Sn on In's site with added H near the interface of amorphous Al2O3 on bixbyite In2O3(001) (3.7 Å into the bixbyite In2O3 from interface 1) was studied in DFT-HSE06 (remark: one site in one model; shallow levels aren't counted), where its q (stable for all EF in the bixbyite In2O3 gap) equals 2 e.